DFT results

When the (0001) face of 1T-NiLi2O2 (4.9 Å thick film) is calculated with DFT (r2SCAN), the net magnetic moment μ is 0.40 Bohr magnetons per atom. We ran SOGGA11 on monoclinic SnPbSSe (space group Cm) and found that its computed maximum gap around the Fermi energy is 0.321 eV and its computed energy separation between the highest filled and lowest empty states is 0.321 eV. When the Rh_Nb defect in cubic NbO (space group Pm-3m) (16.7% Rh substitution) is calculated with DFT-LDA, the density of states within about 0.4 eV of the Fermi energy is 0.399 states/eV per atom. We ran DFT-LDA on L12 Ni3Pt (space group Pm-3m) and found that its atomic volume is 11.3 Å3/atom. When orthorhombic Pt4PdYb (space group Cmmm) is calculated with DFT (PBEsol), the atomic volume is 17.5 Å3/atom. When the (11-20) face of hexagonal SnTi4C2P (space group P-6m2) (6.3 Å thick film) is calculated with DFT (PBEsol), the vacuum work function is 3.74 eV. We ran DFT (PBEsol) on the (11-20) surface of Ti3MoC3N (space group R3m) (6.0 Å film) and found that its surface formation energy is 3.34 J m⁻². We ran PBEsol+SOC on Ta5B2P (space group Fmmm) and found that its density of states within about 0.4 eV of the Fermi energy is 0.211 states/eV per atom. When the Se_Cl defect in a sheet of ZrBrCl (25% Se substitution) is calculated with DFT-LDA (remark: doubtful), the vacuum work function is 4.89 eV. We ran DFT (PBEsol) on tetragonal Pd8Mo (space group I4/mmm) and found that its wavenumber of the lowest-lying optical phonon at the Brillouin zone centre (negative if imaginary) is 119.0 cm^-1. We ran DFT (PBEsol) on the F_O defect (site 1 of 2) in tetragonal Ti2TaO6 (space group P42/mnm) (1-in-24 replacement) and found that its substitution energy is 0.27 eV. When Cd substituting for Co in Y2CoNiB2N2 (space group P-4m2) (1 in 4) is calculated with r2SCAN+rVV10, the density of states within about 0.4 eV of the Fermi energy is 0.346 states/eV per atom.